{"formula": "InGaZnO4 in the amorphous state", "case": "H atom (neighbours In at 1.89 Å (which has 5 O), In at 1.90 Å (5 O); nearest O at 2.68 and 2.73 Å) at interstitial H (charge -1; as H on metal; nearest metals In at 1.9 Å, In at 1.9 Å, Ga at 2.8 Å, Ga at 2.8 Å and Zn at 3.2 Å)", "xc": "r2SCAN", "remark": "such values missed their lab check, which had only other elements; a learned potential made the glass; usually not the lowest form at this charge; includes a lasting rearrangement of the glass", "²H QCC (C_Q) [MHz]": 0.069, "η (EFG)": 0.14}
{"formula": "initially bare α-quartz SiO2(0001), closed by siloxane bridges, after replacing 1.4 O per nm² by 2 F each", "case": "removal of one surface atom as SiF4(g), 1.44 nm² cell", "xc": "RPBE//r²SCAN+rVV10", "remark": "not checked against measurements; an upper bound", "ΔE_removal at the most favorable site found, with any ligands drawn from the surface [eV]": 3.99}